Simulation summary

At the r2SCAN level, rhombohedral Ga2MgSr4 (No. 166) shows an optical absorption per unit volume of a small spherical particle in water between 400 and 700 nm of 25 μm²/μm³ and an optical absorption per unit volume of a small spherical particle in water between 700 and 1350 nm of 7.9 μm²/μm³.